First-principles data

O6Sc3Ti (space group R3, No. 146) by r2SCAN → mean voltage with Li down to 0.05 V 0.71 V, capacity for Li down to 0.05 V 288 mAh/g, change of volume with Li down to 0.05 V 22 %